WMoSTe3 (Imm2) (-3% biaxial strain in the (010) plane) was studied in rev-vdW-DF2, where its longest distance from W to its first shell of neighbours equals 2.722 Å and its strain normal to the (010) plane equals 1.768 %.

Within PBEsol, alpha-WP₂ (+1% (010) biaxial strain) is found to have a longest distance from W to its first shell of neighbours of 3.132 Å and a strain normal to the (010) plane of -0.583 %.